{"compound": "hexagonal boron nitride", "system": "pair made of C at the B position and a missing N atom, at the measured lattice, charge +1, spin 1/2, about C2v symmetry, nucleus: B with 3 N at 1.44 to 1.45 Å, 5.16 Å from the atom with the most spin, mean of 2 alike", "method": "r2SCAN on HSE06 geometries", "¹¹B quadrupolar coupling constant CQ [MHz]": 3.76, "net unpaired spin inside the atomic Voronoi polyhedron [electrons]": 0.007}